Calculated properties

Within HISS, the neutral Mg vacancy (site 1 of 3) in monoclinic Mg$_{3}$Cd$_{3}$S$_{4}$Te$_{2}$ (#6) (periodic cell with 24 atoms) is found to have a calculated maximum bandgap in the neighbourhood of the Fermi energy of 1.810 eV, a calculated HOMO-LUMO energy gap ΔE$_{HL}$ of 0.000 eV, a cell spin magnetic moment of 2 μ_B and a largest single-site spin moment (m$_{max}$) of 0.459 μ_B.